formula  symmetry  case  functional  remark  me* [mₑ]
C3H4I2O2  P21/c  at 1.5 GPa  r2SCAN+D3(BJ)-ATM  -  5.09
rubidium lead rhodium fluoride (RbPbRhF6)  F-43m  at 2 GPa  r2SCAN  -  1.00
KHBr2  I4/mcm  +4.5% shear strain between [001] and [100]  r2SCAN  -  0.36
C31H19N3  Cc  at 3 GPa  r2SCAN+D3(BJ)  -  4.16
strontium molybdenum cadmium oxide (Sr2MoCdO6)  Fm-3m  keeping the Sr2UCdO6 lattice  r2SCAN  -  1.97
C5FeO5  C2/c  at 4 GPa  HSE06+D3  doubtful: two programs disagree under rVV10  3.09
magnesium mercury zinc telluride (MgHg2ZnTe4)  Pmm2  [001] axis strained uniaxially by -3%  r2SCAN  -  0.07
gold bismuth oxide (AuBiO2)  P63/mmc  -  LDA  doubtful: the gap is so narrow that the bands may be inverted  0.43
SrInAlS4  P4/nbm  -  r2SCAN+D3(BJ)-ATM  -  0.34
γ-magnesium hydride  Pbcn  [010] axis strained uniaxially by -1.6%  PBEsol  doubtful  0.52
AsS2  C2/m  -  TPSS  -  0.37
Ca2LaAsO6  P21/c  -  r2SCAN  -  0.74
AsIrTe  Pca21  [010] axis strained uniaxially by -1.5%  TASK  -  0.84
K2MnS2  Ibam  +1.5% uniaxial strain along [100]  r2SCAN  -  3.22
C5H11NO2  P21/c  at 2 GPa  MGGAC  doubtful  3.49
Mg4SnTe5  Imm2  -  PBEsol  -  0.63
C6H4BrPO2  P1  at 2 GPa  r2SCAN+D3(BJ)  -  1.27
scandium niobate  P-4m2  -  WC  doubtful  0.58
C2H6Zn  P21/c  keeping the C2H6Hg lattice  HSE06+D3(BJ)  -  0.63
C2H6Mg  P21/c  -  HSE06+D3(BJ)  -  0.47
HgK2Se4Si  I-42m  -  r2SCAN  doubtful  0.64
O1-NiO2  P-3m1  +2.25% shear strain between [11-20] and [1-100]  rev-vdW-DF2  doubtful  0.75
rhombohedral perovskite AlBiO3  -  [11-20] axis strained uniaxially by +1.2%  r2SCAN  -  0.37
Mg5S2Te4Zn  Cm  -  r2SCAN  -  0.24